monoclinic NaCa2IO6 in No. 14, nitrogen-on-oxygen substitution (NO), site 4e at 0.18 0.17 0.45 by r2SCAN with HSE06 band edges → unpaired-spin count for q = +1 2, unpaired-spin count for q = 0 1, unpaired-spin count for q = -1 0.00
AgCuInGaTe4 in I-4, V on Cu's site by r2SCAN+rVV10 with HSE06 band edges → unpaired-spin count for q = +2 2, unpaired-spin count for q = +1 3, unpaired-spin count for q = 0 4
monoclinic Ba3Si2As4 in No. 15, tin-on-arsenic substitution (SnAs), site 8f at 0.25 0.2 0.29 by r2SCAN+rVV10 with HSE06 band edges (remark: further charges may be stable) → unpaired-spin count for q = +3 0.00, unpaired-spin count for q = +1 0.00, unpaired-spin count for q = 0 1, unpaired-spin count for q = -1 0.00
NaCa2Si3O8(OH) in P-1, La on Ca's site, site 2i at 0.36 0.9 0.14 by r2SCAN with HSE06 band edges (remark: further charges may be stable) → unpaired-spin count for q = +1 0.00, unpaired-spin count for q = 0 1
orthorhombic PZT 20/80 (Pb5ZrTi4O15) in No. 35, niobium-on-zirconium substitution (NbZr) by r2SCAN with HSE06 band edges (remark: further charges may be stable) → unpaired-spin count for q = +1 0.00, unpaired-spin count for q = 0 1
rhombohedral In6WO12 in No. 148, tin-on-indium substitution (SnIn) by r2SCAN with HSE06 band edges (remark: further charges may be stable) → unpaired-spin count for q = +1 0.00, unpaired-spin count for q = 0 1
tetragonal Sr3Sc2O6 in No. 139, magnesium-on-scandium substitution (MgSc) by r2SCAN with HSE06 band edges → unpaired-spin count for q = +1 0.00, unpaired-spin count for q = 0 1, unpaired-spin count for q = -1 0.00
SrY2O4 in Cmcm, Mg on Y's site by r2SCAN with HSE06 band edges → unpaired-spin count for q = +1 0.00, unpaired-spin count for q = 0 1, unpaired-spin count for q = -1 0.00
rhombohedral ordered CdSe0.25S0.75 in No. 160, sulfur self-interstitial (S_i) by r2SCAN+rVV10 with HSE06 band edges → unpaired-spin count for q = +1 1, unpaired-spin count for q = 0 0.00
4H-silicon carbide, rhodium-on-carbon substitution (RhC), site 2a at 0 0 0.19 by r2SCAN with HSE06 band edges → unpaired-spin count for q = +1 0.00, unpaired-spin count for q = 0 1, unpaired-spin count for q = -1 0.00
monoclinic C14H10Br2Cu2N4 in No. 15, oxygen-on-nitrogen substitution (ON), site 8f at 0.07 0.27 0.09 by r2SCAN+rVV10 with HSE06 band edges (remark: further charges may be stable) → unpaired-spin count for q = 0 1
Cu3TaTe4 in P-43m, Te vacancy by r2SCAN+rVV10 with HSE06 band edges → unpaired-spin count for q = +1 1, unpaired-spin count for q = 0 0.00, unpaired-spin count for q = -1 1
Ca2B6O11 in P21/c, N on O's site, site 4e at 0.11 0.64 0.03 by r2SCAN with HSE06 band edges → unpaired-spin count for q = +2 1, unpaired-spin count for q = +1 0.00, unpaired-spin count for q = 0 1, unpaired-spin count for q = -1 0.00
wurtzite CdSe in P63mc, Se on Cd's site by r2SCAN+rVV10 with HSE06 band edges (remark: further charges may be stable) → unpaired-spin count for q = +2 0.00, unpaired-spin count for q = +1 1, unpaired-spin count for q = 0 0.00, unpaired-spin count for q = -2 0.00
SrAs2O6 in P-31m, Ni on As's site by r2SCAN with HSE06 band edges → unpaired-spin count for q = +1 2, unpaired-spin count for q = 0 1, unpaired-spin count for q = -1 0.00, unpaired-spin count for q = -2 1, unpaired-spin count for q = -3 2
monoclinic double perovskite Sr2CaMoO6, molybdenum monovacancy (VMo) by r2SCAN with HSE06 band edges → unpaired-spin count for q = -4 0.00, unpaired-spin count for q = -6 0.00